First-principles data

* ordered ZnGe0.5Si0.5N2 (P21, No. 4), +3% biaxial strain in the (001) plane: DFT-PBEsol (remark: doubtful) directionally averaged hole effective mass (harmonic mean) 0.693 m₀